crystal, method, remark, result
AgInSe2(110)/CsF(110) stack, r²SCAN+rVV10, -, work of separation per unit area 0.618 J m-2; minimum interfacial distance 2.08 angstrom; interfacial dipole 2.20 eV
NbSe2(0001)/ZrTe(10-10) stack, r²SCAN+rVV10, -, work of separation per unit area 0.348 J m-2; minimum interfacial distance 3.55 angstrom; Φ(NbSe2) − Φ(ZrTe) 1.15 eV
NaInSe2(10-11)/RbErS2(0001) stack, r²SCAN+rVV10, -, work of separation per unit area 0.819 J m-2; minimum interfacial distance 2.68 angstrom; interfacial dipole 2.52 eV
"P63/mmc Os(0001) on P63/mmc TiSe(10-10), fit 2", r²SCAN+rVV10, -, work of separation per unit area 2.74 J m-2; minimum interfacial distance 2.45 angstrom; Φ(Os) − Φ(TiSe) 1.58 eV
MoSi2(001)/SrSnO3(001) stack, r²SCAN+rVV10, this method failed a lab check: work of separation, work of separation per unit area 2.65 J m-2
BaMg2Bi2(10-11)/trigonal Si3N4(10-10) stack, r²SCAN+rVV10, -, work of separation per unit area 1.92 J m-2; minimum interfacial distance 2.05 angstrom; interfacial dipole -0.128 eV
Fm-3m ZrO2(111) on P63/mmc MoS2(0001), r²SCAN+rVV10, -, work of separation per unit area 0.365 J m-2; minimum interfacial distance 3.02 angstrom; interfacial dipole -0.0239 eV
Pnma SrHfO3(010) on Fd-3m Ge(100), r²SCAN+rVV10, -, work of separation per unit area 1.14 J m-2; minimum interfacial distance 1.87 angstrom; interfacial dipole -1.12 eV
P63/mmc Ru(10-10) on Cmcm Sr3Sn2O7(100), r²SCAN+rVV10, this method failed a lab check: work of separation, work of separation per unit area 1.72 J m-2
RbF(100)/LiO(10-10) stack, r²SCAN+rVV10, -, work of separation per unit area 0.374 J m-2; minimum interfacial distance 1.81 angstrom; interfacial dipole -0.106 eV
K3P(10-10)/trigonal Pr2O3(0001) stack, r²SCAN+rVV10, -, work of separation per unit area 0.458 J m-2; minimum interfacial distance 2.64 angstrom; interfacial dipole -1.40 eV
Au(100)/NaRhO2(10-14) stack, r²SCAN+rVV10, this method failed a lab check: work of separation, work of separation per unit area 1.25 J m-2